Simulation summary

Within r²SCAN, Yb₂Cu₃Zn₈Al₆ (R3̄m, rhombohedral) is found to have an atomic volume of 15 Å3/atom.

Pt₂TiO₆ (C2/m, monoclinic) (temperature: 300, mass of: Ti, mass: 16.0) was studied in Boltzmann equation in r2SCAN, with Ti's mass set to 16, where its Tr(κph)/3 at room temperature from the phonon Boltzmann equation at the r2SCAN level, with one atomic species assigned a different mass equals 26.83 W m-1 K-1, its r2SCAN Boltzmann-transport lattice thermal conductivity κl along the best-conducting direction at room temperature after mass substitution on one element equals 55.83 W m-1 K-1, its lattice thermal conductivity along the least conductive direction at room temperature (BTE, r2SCAN, one element's atomic mass modified) equals 8.35 W m-1 K-1, its κ_lat anisotropy ratio (max/min) at room temperature from the r2SCAN phonon BTE with mass substitution on a single element equals 6.69, its isotopically pure average lattice thermal conductivity at room temperature (r2SCAN, BTE, one element's mass changed) equals 27.01 W m-1 K-1 and its average phonon linewidth-to-frequency ratio at room temperature from the r2SCAN Boltzmann transport equation with the mass of one element modified equals 3.35 %.

Ti3O4 (I41md) was studied in r2SCAN+U, where its density equals 4.29 g cm⁻³ and its energy relative to competing phases equals 56 meV atom⁻¹.

the half-Heusler HfIrSb(331) surface was studied in r²SCAN (remark: may be polar), where its γ_surf equals 1.9 J/m2.

NiGa2 (Fm-3m) was studied in GGA-PBEsol, where its bulk modulus equals 122 GPa.

Ba3LaBi3 (R3c) (temperature: 900, bands: hse06, carriers: holes, doping: 19) was studied in strained cells' levels (r2SCAN, without spin-orbit coupling), where its valence-band deformation potential equals 1.4 eV.

Within Meep, on r2SCAN, AlB2-type zirconium diboride is found to have a WGP extinction ratio at 248 nm of 30.6 dB and a 248 nm transmittance as a wire-grid polarizer of 44 %.

GeSO4 (Pnma) was studied in HSE, where its computed band gap equals 6.0 eV.